Calculated properties

With PBEsol, we obtain for the FePt2Ni2 (10-11) surface (space group No. 166) (9.1 Å film) a mean NN distance of 2.458 Å, a slab thickness between the outermost nuclei of 7.858 Å and a minimum nearest-neighbour distance of 2.362 Å.
Calculations on an I_S center in 3R-Ta2CS2 (1 in 14) with PET-OMat-S (machine-learned potential) (remark: doubtful: it includes the strain energy of another functional's geometry) yield a substitutional energy of 0.88 eV.
Calculations on an atomically thin sheet of VSnS3Se (space group No. 11) (1 layer) with revPBE (remark: doubtful) yield a work function φ of 5.59 eV.
With PBEsol, we obtain for a neutral V_Ba center in Ba2FeNbO6 (space group No. 123) (30-atom cell) (remark: not the ground state) a mean density of states in a window of roughly ±0.4 eV centred on EF of 0.161 states/eV per atom, a spin polarisation in the vicinity of the Fermi level of -8.67 %, a total magnetic moment per cell of 12.27 Bohr magnetons and a maximum spin magnetic moment on a single atom of 3.019 Bohr magnetons.
Calculations on HfTaC2 (space group No. 166) with rev-vdW-DF2 yield a calculated band gap of 0.00 eV.
Calculations on the IrInBi (110) surface (space group No. 216) (6.8 Å film) with r2SCAN yield a mean density of states in a window of roughly ±0.2 eV centred on EF of 0.641 states/eV per atom.
With PBE, we obtain for the Ga2NP (11-20) surface (space group No. 160) (3.6 Å film) a mean NN distance of 1.978 Å, a slab thickness between the outermost nuclei of 2.670 Å and a minimum nearest-neighbour distance of 1.863 Å.
Calculations on an atomically thin sheet of MgP2SnS6 (space group No. 5) (1 layer) with rev-vdW-DF2 yield a harmonic mean of the directional hole effective masses of 0.824 m0.
With PBE, we obtain for the zinc-blende BP (110) surface (space group No. 216) (11.2 Å film) a valence band maximum below the vacuum level of 5.54 eV.
With MS2, we obtain for Ca2AsBr (space group No. 156) (remark: doubtful) a me* of 0.76 m0.
Calculations on an atomically thin sheet of AsSbI6 (space group No. 146) (2 layers) with PBE+D3(BJ) yield a me* of 0.35 m0.
With PBE+D3(BJ), we obtain for an atomically thin sheet of ordered WS1.5Se0.5 (space group No. 8) (2 layers) (remark: doubtful) a valence band maximum below the vacuum level of 5.53 eV.
With PBEsol, we obtain for the hexagonal delafossite CuScO2 (11-20) surface (4.8 Å film) an electron affinity χ of 2.17 eV.
Calculations on Ag with LDA (remark: doubtful) yield a mean density of states in a window of roughly ±0.2 eV centred on EF of 0.264 states/eV per atom.
Calculations on an atomically thin sheet of MoReS2Se2 (space group No. 8) (2 layers) with PBE+D3(BJ) (remark: doubtful) yield a work function φ of 4.06 eV.
Calculations on KLuF4 (space group No. 166) with PBEsol yield a volume of 15.2 A^3/atom.
With SCAN, we obtain for a neutral V_Zr center in ZrTa2Si6 (space group No. 21) (36-atom cell) a mean density of states in a window of roughly ±0.4 eV centred on EF of 0.272 states/eV per atom.
With r2SCAN, we obtain for the (001) surface of TaSi2 (space group I4/mmm) (8.2 Å film) (remark: doubtful: it includes the strain energy of another functional's geometry) a surface formation energy of 2.00 J m⁻².
Calculations on the (001) surface of C54 TiSi2 (space group Fddd) (17.0 Å film) with r2SCAN yield a mean density of states in a window of roughly ±0.2 eV centred on EF of 0.449 states/eV per atom.
Calculations on LiGd3Ag4 (space group No. 229) with PET-OMat-S (machine-learned potential) yield a VRH shear modulus G of 16.44 GPa, a VRH Young's modulus of 44.58 GPa, a maximum phonon frequency at Γ (simulation cell) of 193.6 cm-1, a Hill-averaged Poisson ratio of 0.356, an aggregate compressional wave velocity VP of 3.046 km/s and an aggregate shear-wave velocity VS of 1.441 km/s.
Calculations on the ordered Mg0.75Zn0.25O (010) surface (space group No. 12) (6.0 Å film) with HSE06@PBE yield a valence band maximum below the vacuum level of 6.16 eV.
Calculations on a neutral V_Cu center in Ti2CuAl (space group No. 47) (32-atom cell, from the pure elements) with PET-MAD-S 1.6 (machine-learned potential) yield a formation energy of 2.07 eV.
Calculations on an atomically thin sheet of Sb2STe2 (space group No. 160) (2 layers) with r²SCAN+D3(BJ) (remark: doubtful) yield a valence band maximum below the vacuum level of 4.28 eV.
Calculations on an atomically thin sheet of CrSiTe3 with PBEsol yield a maximum spin magnetic moment on a single atom of 3.001 Bohr magnetons.